fluorine-passivated Si₀.₅Ge₀.₅(100)-2×1 surface with a single F bonded to every dimer atom, etch step F2(g) → F (on a further Ge and a further Ge) + F (on the site's own Ge), with the surface's Ge-Ge parted (the first reaction of F2 near the Ge-Si back bond of (*Ge)(*Si)GeF2; once the site has reacted with 1 F2), at a site with one Ge that starts bonded to F at 1.72, F at 1.78, Si at 2.40 and Ge at 2.43 Å, 1.22 nm² cell
functional: HSE06-D3(BJ)//r2SCAN+rVV10
remark: its k-points omit Γ, so the gap may be too wide; one random arrangement of the alloy
computed Eg of the thin slab before reaction, surface states included: 1.91 eV
E_HOMO (slab, before reaction, vs. vacuum): -7.36 eV
vacuum-referenced lowest unoccupied eigenvalue of the slab prior to the step: -5.45 eV
computed band gap of the thin slab with adsorbed products, including surface states: 1.56 eV

Ge(110), with one H on each top Ge atom, etch step (*Ge)(*GeH)2Ge(CH3) + HF(g) → (*Ge)(*GeH)GeF(CH3) + *GeH2 (HF breaking the Ge-Ge chain bond), 1.36 nm² cell
functional: HSE06-D3(BJ)//r2SCAN+rVV10
remark: its k-points omit Γ, so the gap may be too wide
computed Eg of the thin slab before reaction, surface states included: 2.47 eV
E_HOMO (slab, before reaction, vs. vacuum): -5.03 eV
vacuum-referenced lowest unoccupied eigenvalue of the slab prior to the step: -2.57 eV
computed electronic gap of the thin slab model at the TS geometry, counting surface states: 2.31 eV
computed band gap of the thin slab with adsorbed products, including surface states: 2.42 eV

hydroxylated monoclinic HfO₂(1̄11) surface bearing 2.3 terminal OH and 2.3 bridging OH per nm², reaction O-H* + O-SiCl3* → (O)2SiCl2* + HCl (later ligand exchange; following O-H* + SiCl4 → O-SiCl3* + HCl; the grafted Si is bonded to two O of the surface), slab area 1.31 nm² per cell
functional: HSE06-D3(BJ)//r2SCAN+rVV10
computed thin-slab Eg including surface states prior to reaction: 5.60 eV
pre-reaction HOMO level of the slab relative to E_vac: -8.20 eV
lowest unoccupied eigenvalue of the slab prior to the step (E_vac = 0): -2.60 eV

hydroxylated α-Al₂O₃(0001) (15.3 bridging OH nm⁻²), reaction O-H* + Ta(OEt)5 → O-Ta(OEt)4* + EtOH (first ligand exchange), slab area 1.37 nm² per cell
functional: r2SCAN+rVV10
remark: crowded by its periodic images
computed E_gap (thin slab, incl. surface states, TS): 4.47 eV

α-cristobalite SiO₂(101) with 4.9 NH₂ per 100 Å², etch step (*O)2SiF2 + HF(g) + H2O(g) → (*O)SiF3 + *OH + H2O(g) (HF breaking the Si-O back bond, with H2O as the proton's relay; once the site has reacted with 1 HF), supercell cross-section 1.63 nm²
functional: r2SCAN+rVV10
remark: the surface is metastable, as it has a lower form
computed Eg of the thin slab before reaction, surface states included: 5.37 eV
computed gap between the highest occupied and lowest unoccupied levels of the thin slab, surface states included, after the step and loss of any gaseous product: 5.23 eV

amorphous Si3N4 with 4.3 NH2 and 4.3 NH per nm², etch step (*N)Si(OH)3 + H2O(g) + H2O(g) → *NH + H2O(g) + Si(OH)4(g) (H2O breaking the last Si-N back bond, with a second H2O as the proton's relay; once the site has reacted with 2 H2O), at the Si that starts bonded to O at 1.62, O at 1.64, O at 1.64 and N at 1.75 Å, whose 1.75 Å bond breaks, 1.16 nm² cell
functional: r2SCAN+rVV10
remark: one patch of a glass that a learned potential made; one site of one small amorphous model; the surface is metastable, as it has a lower form
computed Eg of the thin slab before reaction, surface states included: 4.05 eV